Computed values

With r2SCAN, we obtain for the Σ43 (556)[1-10] symmetric tilt grain boundary in bcc Nb (remark: a lower structure may exist) a shortest Nb-Nb distance of 2.49 Å.